HSE06@PBE run on Bi1 Ga1 O3 [#74] finished: calculated direct gap Eg,dir = 2.928 eV
r²SCAN run on Nb1 Si4 W1 [#12] finished: density of electronic states g(E) within roughly 0.2 eV on either side of the Fermi level = 0.247 states/eV per atom